First-principles data

Co6Zn3Si2Ge (Cmmm), -2% biaxial strain in the (001) plane by r2SCAN (remark: doubtful: two programs disagree under PBEsol) -> longest distance from Co to its first shell of neighbours 2.729 Å
Co2N (Pnnm) by r2SCAN -> longest distance from Co to its first shell of neighbours 1.880 Å